Calculated properties

## Zr (P63/mmc), Bi on Zr's site
r²SCAN results
atomic magnetic moment of bismuth: 0 μ_B
relaxation volume: -0.9 Å³
nearest Bi–Zr separation: 3.19 angstrom